The reaction [C2H5O]* + Hf(NMe2)4 → NMe2* + [C2H5O]Hf(NMe2)3 (Hf(NMe2)4 = tetrakis(dimethylamido)hafnium) at a full inhibitor layer of ethanol (bound by EtOH → C2H5O* + ½ H2; 6.7 per nm²) on bare W(110) (1.48 nm² cell) was studied in rev-vdW-DF2//r2SCAN+rVV10 (remark: not checked against measurements; the separated products may be too high), where its overall reaction energy, separated reactants to separated products equals 0.98 eV.